{"formula": "OsSbO₄", "sg": "#11", "xc": "r2SCAN linear response", "magnon bandwidth from linear-response theory [meV]": 411, "Curie-Weiss temperature from linear response [K]": -563, "linear-response magnon speed [km/s]": 122.0, "molecular-field Néel point from a linear-response calculation [K]": 1184}